| compound | symmetry | theory | states at the Fermi level [per eV per atom] |
|---|---|---|---|
| Hf5Y | P-62m | DFT-r2SCAN | 0.68 |